Simulation summary

| compound | theory | energy from the start [eV] |
|---|---|---|
| Si: the Si(001) surface with 1 As, 2 B and 2 H added, structure 3eef50 | PBEsol | -4.24 |